FeCo4Zn5 (space group P4/mmm) by SevenNet-l3i5 (machine-learned potential) (remark: doubtful: it relaxed to a cell whose proportions differ from the given one's by over 8%) -> elastic constant C44 88.50 GPa, Poisson's ratio (Hill average) 0.339, longitudinal speed of sound in a polycrystal 5.069 km/s, transverse speed of sound in a polycrystal 2.502 km/s, elastic Debye temperature 361.9 K
HfAl2BaO6 (space group No. 148) by DFT-PBEsol -> volume 14.2 Å³ per atom